The (110) surface of K2P2S6 (space group Immm) was studied in r²SCAN+rVV10, where its ionization potential equals 5.5 eV.

Within r²SCAN+rVV10, the (102) surface plane of Mg$_2$CdZnS$_4$ (space group I$\bar{4}$2m, no. 121) is found to have an ionization potential of 6.5 eV.

Within r2SCAN meta-GGA, the (100) surface plane of orthorhombic LaYO$_3$ is found to have an ionization potential of 5.4 eV.

Within r²SCAN+rVV10, the (101) surface plane of Nd$_3$TaO$_7$ (space group Cmcm, no. 63) (remark: 4f levels left out) is found to have an ionization potential of 6.1 eV.

The (110) surface plane of SrHgBr$_4$ (space group I4$_1$/a, no. 88) was studied in r2SCAN meta-GGA, where its ionization potential equals 6.8 eV.

Within r²SCAN+rVV10, the (001) surface plane of K$_2$Pd$_3$Se$_4$ (space group Fddd, no. 70) is found to have an ionization potential of 3.9 eV.

Within r2SCAN meta-GGA, the (100) surface plane of defect chalcopyrite ZnGa$_2$S$_4$ (space group I$\bar{4}$, no. 82) is found to have an ionization potential of 6.5 eV.

The (010) surface plane of CuGaTeS (space group Cc, no. 9) was studied in r²SCAN+rVV10, where its ionization potential equals 5.2 eV.

Within r2SCAN meta-GGA, the (100) surface plane of Pb$_2$CdTeO$_6$ (space group C2/c, no. 15) is found to have an ionization potential of 5.5 eV.

Within r²SCAN+rVV10, the (100) surface plane of SrSiN$_2$ (space group P2$_1$/c, no. 14) is found to have an ionization potential of 2.3 eV.

Within r2SCAN meta-GGA, the (110) surface of Sb3O4F (space group P2/c) is found to have an ionization potential of 5.7 eV.

Within r2SCAN meta-GGA, the (10-1) surface of MgTiN2 (space group P2/c) is found to have an ionization potential of 4.4 eV.

The (11$\bar{2}$0) surface plane of Sr$_6$CdSn(BO$_3$)$_6$ (space group R$\bar{3}$, no. 148) was studied in r2SCAN meta-GGA, where its ionization potential equals 4.1 eV.

Within r2SCAN meta-GGA, the (100) surface plane of B1 YN is found to have an ionization potential of 3.3 eV.

The (001) surface plane of K$_2$MnCr$_2$S$_6$ (space group C2/m, no. 12) was studied in r2SCAN meta-GGA, where its ionization potential equals 1.4 eV.

The (100) surface plane of Mg$_4$ZnSe$_5$ (space group P2$_1$, no. 4) was studied in r2SCAN meta-GGA, where its ionization potential equals 6.5 eV.

Within r2SCAN meta-GGA, the (100) surface of Ag4(SO4)Se (space group P213) is found to have an ionization potential of 6.3 eV.

Within r2SCAN meta-GGA, the (001) surface of ScP5O14 (space group Pnma) is found to have an ionization potential of 7.9 eV.

Within r2SCAN meta-GGA, the (001) surface plane of TlYTe$_4$ (space group P4/nbm, no. 125) is found to have an ionization potential of 3.4 eV.

Within r2SCAN meta-GGA, the (10-1) surface of K2SnBi (space group P21/m) is found to have an ionization potential of 1.7 eV.

The (111) surface plane of Ag$_2$CrF$_8$ (space group P$\bar{1}$, no. 2) was studied in r2SCAN meta-GGA, where its ionization potential equals 8.0 eV.

The (11$\bar{2}$0) surface plane of Hg$_4$ZnTe$_5$ (space group R3m, no. 160) was studied in r²SCAN+rVV10, where its ionization potential equals 5.1 eV.

Within r²SCAN+rVV10, the (100) surface plane of Ag$_2$HgGeSe$_2$S$_2$ (space group C2, no. 5) is found to have an ionization potential of 5.3 eV.

The (01-18) surface of SrCa3O4 (space group R-3m) was studied in r2SCAN meta-GGA, where its ionization potential equals 4.1 eV.

The (010) surface plane of VO (space group Pmmn, no. 59) was studied in r²SCAN+U, where its ionization potential equals 2.1 eV.

Within r²SCAN+rVV10, the (010) surface plane of dimorphite (As$_4$S$_3$) is found to have an ionization potential of 6.0 eV.

Within r2SCAN meta-GGA, the (30$\bar{2}$) surface plane of Mg$_2$Zn$_3$Se$_5$ (space group C2, no. 5) is found to have an ionization potential of 6.2 eV.

Within r2SCAN meta-GGA, the (010) surface of Zn2TeS (space group Cm) is found to have an ionization potential of 5.8 eV.

Within r²SCAN+U+rVV10, the (100) surface plane of Li$_2$Mn$_2$Si$_2$O$_7$ (space group Ama2, no. 40) is found to have an ionization potential of 5.3 eV.

Within r2SCAN meta-GGA, the (11$\bar{2}$0) surface plane of Ca$_4$Te$_3$S (space group R3m, no. 160) is found to have an ionization potential of 5.3 eV.

In the lab, PbS (Fm-3m) shows an ionisation energy of 5 eV (photoemission threshold). Within r²SCAN+rVV10, the (100) surface of PbS (space group Pnma) is found to have an ionization potential of 4.7 eV.

Within r2SCAN meta-GGA, the (100) surface of Rb2AlF5 (space group P4/mmm) is found to have an ionization potential of 5.9 eV.